Calculated properties

transition-state theory on r2SCAN+rVV10 run on clean monoclinic ZrO2(001) surface, etch step CH3Cl(g) → CH3 (on 1 O) + Cl (on 2 Zr) (CH3Cl breaking its C-Cl bond), 1.07 nm² surface cell (remark: not checked against measurements; the surface is metastable, as it has a lower form) finished: log10 of the pseudo-first-order rate constant in s⁻¹ per free site, from the gas at 1 Torr and 250 °C = -7.0, log10 of the pseudo-first-order rate constant in s⁻¹ per free site, from the gas at 1 Torr and 600 °C = -3.2, log10 k_ads→TS (s⁻¹) at 25 °C, adsorbed state as reactant = -16.6, log10 k_ads→TS (s⁻¹) at 250 °C, adsorbed state as reactant = -4.0, log10 k_ads→TS (s⁻¹) at 600 °C, adsorbed state as reactant = 2.7
transition-state theory on HSE06-D3(BJ)//r2SCAN+rVV10 with a CCSD(T) cluster correction run on Si(110), with one H on each top Si atom, etch step (*Si)(*SiH)2Si• + NF3(g) → (*Si)(*SiH)2SiF + NF2(g) (the dangling bond taking F from NF3), 1.25 nm² cell (remark: this method missed its lab check on barriers; semilocal DFT tends to lower or remove radicals' barriers) finished: common logarithm of the rate in s⁻¹ per empty site for crossing the barrier from the gas at 1 Torr and 25 °C = -1.2, common logarithm of the rate in s⁻¹ per empty site for crossing the barrier from the gas at 1 Torr and 250 °C = 0.7, common logarithm of the rate in s⁻¹ per empty site for crossing the barrier from the gas at 1 Torr and 600 °C = 2.0, log10 of the elementary-step rate constant in s⁻¹ from the adsorbed state at T = 25 °C = 8.0
transition-state theory on rev-vdW-DF2//r2SCAN+rVV10 run on amorphous SiO2 with 1.4 free OH per nm², ligand transfer O* + COCl2 → O-COCl* + Cl*, which hands Cl to a top Si atom (originally bonded to 4 O), 1.45 nm² cell (remark: not checked against measurements; one patch of a glass that a learned potential made; the site is in a strained three-membered ring; the surface is metastable, as it has a lower form) finished: log10 of the pseudo-first-order rate constant in s⁻¹ per free site, from the gas at 1 Torr and 150 °C = -13.0, log10 of the pseudo-first-order rate constant in s⁻¹ per free site, from the gas at 1 Torr and 250 °C = -10.4, log10 of the pseudo-first-order rate constant in s⁻¹ per free site, from the gas at 1 Torr and 350 °C = -8.6, log10 k_ads→TS (s⁻¹) at 150 °C, adsorbed state as reactant = -6.1, log10 k_ads→TS (s⁻¹) at 250 °C, adsorbed state as reactant = -2.6, log10 k_ads→TS (s⁻¹) at 350 °C, adsorbed state as reactant = -0.3
transition-state theory on rev-vdW-DF2//r2SCAN+rVV10 run on Ge(111):H (1 H per top Ge), etch step (*Ge)SiHCl2 + H2O(g) → *GeH + SiHCl2(OH)(g) (H2O breaking the last Si-Ge back bond), 1.25 nm² surface cell (remark: r2SCAN+rVV10 missed its lab check on barriers) finished: common logarithm of the rate in s⁻¹ per empty site for crossing the barrier from the gas at 1 Torr and 25 °C = -15.2, common logarithm of the rate in s⁻¹ per empty site for crossing the barrier from the gas at 1 Torr and 250 °C = -7.8, common logarithm of the rate in s⁻¹ per empty site for crossing the barrier from the gas at 1 Torr and 600 °C = -3.8, log10 of the elementary-step rate constant in s⁻¹ from the adsorbed state at T = 25 °C = -9.1, log10 of the elementary-step rate constant in s⁻¹ from the adsorbed state at T = 250 °C = -0.8
transition-state theory on r2SCAN+rVV10 run on β-Si3N4(0001) terminated with 6.0 NH2 and 6.0 NH groups per nm², reaction N-InMe(NH2)* + NH3 → N-In(NH2)2* + CH4 (co-reactant's ligand exchange; following N-H* + InMe3 → N-InMe2* + CH4 and then N-InMe2* + NH3 → N-InMe(NH2)* + CH4; the grafted In is bonded to one N and two NH2 of the surface), 1.50 nm² supercell (remark: this method missed its lab check on barriers) finished: log_10 r for barrier crossing from the gas phase (r in s⁻¹ per unoccupied site, p = 1 Torr, T = 100 °C) = -12.0, log_10 r for barrier crossing from the gas phase (r in s⁻¹ per unoccupied site, p = 1 Torr, T = 200 °C) = -9.0, log_10 r for barrier crossing from the gas phase (r in s⁻¹ per unoccupied site, p = 1 Torr, T = 300 °C) = -7.0, log_10 r for barrier crossing from the gas phase (r in s⁻¹ per unoccupied site, p = 1 Torr, T = 400 °C) = -5.5, log10 surface reaction rate constant (s⁻¹, from the adsorbed state, 100 °C) = -6.6, log10 surface reaction rate constant (s⁻¹, from the adsorbed state, 200 °C) = -2.6
transition-state theory on r2SCAN+rVV10 run on Si0.5Ge0.5(100)-(2×1) with one Cl per dimer atom, etch step (*Si)GeCl3 + Cl(g) → *Si• + GeCl4(g) (Cl• breaking the last Ge-Si back bond, from the Ge side; once the site has reacted with 2 Cl2), one Ge at the site coordinated before the step to Cl at 2.17, 2.18 and 2.19 Å and Si at 2.53 Å, 1.22 nm² simulation cell (remark: this method missed its lab check on barriers; a lower path may exist; includes the strain of a crowded layer; one random arrangement of the alloy; semilocal DFT tends to lower or remove radicals' barriers; without the halogen atom's spin-orbit coupling) finished: log10 of the pseudo-first-order rate constant in s⁻¹ per free site, from the gas at 1 Torr and 25 °C = 2.9, log10 of the pseudo-first-order rate constant in s⁻¹ per free site, from the gas at 1 Torr and 250 °C = 3.5, log10 of the pseudo-first-order rate constant in s⁻¹ per free site, from the gas at 1 Torr and 600 °C = 3.9
transition-state theory on rev-vdW-DF2//r2SCAN+rVV10 run on hydroxylated (010) surface of β-Ga2O3 with terminal and bridging OH densities of 5.8 and 5.8 nm⁻², respectively, reaction OH* + MeOH → OMe* + H2O (surface group's replacement), 1.37 nm² surface cell (remark: not checked against measurements; the barrier may be largely the molecule's release from another site; the products lie above the transition state) finished: lg(r/s⁻¹) per free surface site, gas → TS, 1 Torr, 100 °C = 3.8, lg(r/s⁻¹) per free surface site, gas → TS, 1 Torr, 200 °C = 3.2, lg(r/s⁻¹) per free surface site, gas → TS, 1 Torr, 300 °C = 2.8, lg(r/s⁻¹) per free surface site, gas → TS, 1 Torr, 400 °C = 2.6, log10 k_ads→TS (k in s⁻¹) at 100 °C = 5.6, log10 k_ads→TS (k in s⁻¹) at 200 °C = 7.1
transition-state theory on ωB97M-V//r2SCAN+rVV10 run on glassy HfF4, ligand transfer F* + BBr3 → Br* + BFBr2, which hands Br to a top Hf atom (originally bonded to 6 F), 1.39 nm² surface cell (remark: r2SCAN+rVV10 missed its lab check on barriers; one site of one small amorphous model) finished: log10 of the pseudo-first-order rate constant in s⁻¹ per free site, from the gas at 1 Torr and 150 °C = 3.8, log10 of the pseudo-first-order rate constant in s⁻¹ per free site, from the gas at 1 Torr and 250 °C = 3.1, log10 of the pseudo-first-order rate constant in s⁻¹ per free site, from the gas at 1 Torr and 350 °C = 2.7
transition-state theory on RPBE//r2SCAN+rVV10 run on bare cubic TaN(100), distorted, reaction H2 → H* + H* (dissociative adsorption), 1.54 nm² cell (remark: r2SCAN+rVV10 missed its lab check on barriers; its electronic state is in doubt; other bonds change too; the ideal slab's distortion is peculiar to this cell) finished: lg(r/s⁻¹) per free surface site, gas → TS, 1 Torr, 100 °C = -3.7, lg(r/s⁻¹) per free surface site, gas → TS, 1 Torr, 200 °C = -2.2, lg(r/s⁻¹) per free surface site, gas → TS, 1 Torr, 300 °C = -1.2, lg(r/s⁻¹) per free surface site, gas → TS, 1 Torr, 400 °C = -0.4
transition-state theory on rev-vdW-DF2//r2SCAN+rVV10 run on bare InAs(001)-β2(2×4), reaction H2O(g) → OH* + H* (dissociative adsorption; OH goes to the In atom and H to the As atom) at a threefold atom at the trench's edge and the dimer atom that it bears (bare In and bare As), 2.96 nm² surface cell (remark: r2SCAN+rVV10 missed its lab check on barriers) finished: lg(r/s⁻¹) per free surface site, gas → TS, 1 Torr, 400 °C = -1.9, lg(r/s⁻¹) per free surface site, gas → TS, 1 Torr, 550 °C = -1.0, lg(r/s⁻¹) per free surface site, gas → TS, 1 Torr, 700 °C = -0.3, log10 k_ads→TS (k in s⁻¹) at 400 °C = 4.1, log10 k_ads→TS (k in s⁻¹) at 550 °C = 5.6, log10 k_ads→TS (k in s⁻¹) at 700 °C = 6.7
transition-state theory on RPBE//r2SCAN+rVV10 run on (0001) LaF3 surface, ligand transfer F* + B(OCH3)3 → OCH3* + BF(OCH3)2, which hands OCH3 to a top La atom (originally bonded to 9 F), 1.33 nm² surface cell (remark: r2SCAN+rVV10 missed its lab check on barriers; a higher saddle may lie on the way; a lower path may exist; the saddle covers only a later part of the step) finished: log10 of the pseudo-first-order rate constant in s⁻¹ per free site, from the gas at 1 Torr and 150 °C = -18.4, log10 of the pseudo-first-order rate constant in s⁻¹ per free site, from the gas at 1 Torr and 250 °C = -15.0, log10 of the pseudo-first-order rate constant in s⁻¹ per free site, from the gas at 1 Torr and 350 °C = -12.8
transition-state theory on RPBE//r2SCAN+rVV10 run on chlorine-covered germanium (001) 2×1 surface, reaction H(g) + Cl* → HCl(g) (abstraction by a radical) at a surface Sn atom next to Ge, 2.56 nm² surface cell (remark: r2SCAN+rVV10 missed its lab check on barriers) finished: lg(r/s⁻¹) per free surface site, gas → TS, 1 Torr, 300 °C = 5.4, lg(r/s⁻¹) per free surface site, gas → TS, 1 Torr, 400 °C = 5.5
transition-state theory on HSE06-D3(BJ)//r2SCAN+rVV10 run on OH-functionalized amorphous HfO2 (6.7 groups/nm²), reaction O-AlMeCl* + H2O → O-AlCl(OH)* + CH4 (co-reactant's ligand exchange; following O-H* + AlMe2Cl → O-AlMeCl* + CH4; the grafted Al is bonded to one O and one OH of the surface), 1.19 nm² supercell (remark: r2SCAN+rVV10 missed its lab check on barriers; one patch of a glass that a learned potential made; the barrier may be largely the molecule's release from another site) finished: log_10 r for barrier crossing from the gas phase (r in s⁻¹ per unoccupied site, p = 1 Torr, T = 100 °C) = -2.7, log_10 r for barrier crossing from the gas phase (r in s⁻¹ per unoccupied site, p = 1 Torr, T = 200 °C) = -1.8, log_10 r for barrier crossing from the gas phase (r in s⁻¹ per unoccupied site, p = 1 Torr, T = 300 °C) = -1.3, log_10 r for barrier crossing from the gas phase (r in s⁻¹ per unoccupied site, p = 1 Torr, T = 400 °C) = -0.8, log10 surface reaction rate constant (s⁻¹, from the adsorbed state, 100 °C) = -1.2, log10 surface reaction rate constant (s⁻¹, from the adsorbed state, 200 °C) = 1.5
transition-state theory on ωB97M-V//r2SCAN+rVV10 run on hydroxylated bixbyite In2O3(111), OH_br density = 3.4 nm⁻² (br = bridging), reaction O-SnMe3* + H2O → O-SnMe2(OH)* + CH4 (co-reactant's ligand exchange; following O-H* + SnMe4 → O-SnMe3* + CH4; the grafted Sn is bonded to one O of the surface), 1.78 nm² surface cell (remark: r2SCAN+rVV10 missed its lab check on barriers; a higher saddle may lie on the way; the barrier may be largely the molecule's release from another site) finished: lg(r/s⁻¹) per free surface site, gas → TS, 1 Torr, 200 °C = -6.9, lg(r/s⁻¹) per free surface site, gas → TS, 1 Torr, 300 °C = -5.6, lg(r/s⁻¹) per free surface site, gas → TS, 1 Torr, 400 °C = -4.6, log10 k_ads→TS (k in s⁻¹) at 100 °C = -10.5, log10 k_ads→TS (k in s⁻¹) at 200 °C = -5.8, log10 k_ads→TS (k in s⁻¹) at 300 °C = -2.6
transition-state theory on rev-vdW-DF2//r2SCAN+rVV10 run on clean AlN(10-10) surface, reaction PH3(g) → PH2* + H* (dissociative adsorption; PH2 goes to the Al atom and H to the N atom) at two bonded surface atoms (bare Al and bare N), 1.23 nm² supercell (remark: r2SCAN+rVV10 missed its lab check on barriers) finished: log_10 r for barrier crossing from the gas phase (r in s⁻¹ per unoccupied site, p = 1 Torr, T = 1100 °C) = 3.6, log_10 r for barrier crossing from the gas phase (r in s⁻¹ per unoccupied site, p = 1 Torr, T = 1350 °C) = 3.6, log_10 r for barrier crossing from the gas phase (r in s⁻¹ per unoccupied site, p = 1 Torr, T = 1600 °C) = 3.6, log10 surface reaction rate constant (s⁻¹, from the adsorbed state, 1100 °C) = 10.3, log10 surface reaction rate constant (s⁻¹, from the adsorbed state, 1350 °C) = 10.7, log10 surface reaction rate constant (s⁻¹, from the adsorbed state, 1600 °C) = 11.1
transition-state theory on rev-vdW-DF2//r2SCAN+rVV10 run on otherwise H-covered 3C-SiC(001)-2×1, reaction SiHCl3(g) → SiCl3* + H* (dissociative adsorption) at the two atoms of one dimer (bare Si and bare Si), 1.52 nm² cell (remark: r2SCAN+rVV10 missed its lab check on barriers) finished: lg(r/s⁻¹) per free surface site, gas → TS, 1 Torr, 1100 °C = 1.6, lg(r/s⁻¹) per free surface site, gas → TS, 1 Torr, 1350 °C = 1.7, lg(r/s⁻¹) per free surface site, gas → TS, 1 Torr, 1600 °C = 1.8, log10 k_ads→TS (k in s⁻¹) at 1100 °C = 11.1, log10 k_ads→TS (k in s⁻¹) at 1350 °C = 11.3